First-principles data

Formula & Space group & Case & Functional & Remark & Lattice thermal conductivity (T = 300 K, boundary mean free path Λ$_{b}$ = 20 nm) [W/m-K] & Lattice thermal conductivity (T = 300 K, boundary mean free path Λ$_{b}$ = 100 nm) [W/m-K] & Lattice thermal conductivity (T = 300 K, boundary mean free path Λ$_{b}$ = 1000 nm) [W/m-K] \\
\hline
4H-SiC & P6$_{3}$mc, #186 & rhodium substituting for carbon (Rh$_\text{C}$), polytype 4H, cubic (k) C site, charge state +1, N$_{def}$ = 1E20 cm^-3, direction-averaged, carrier scattering of phonons omitted & r²SCAN + T-matrix and Boltzmann transport & this method missed its lab check on dopants that give free carriers; the defect's scattering is probably a little low & 23.3 & 46.5 & 71.9 \\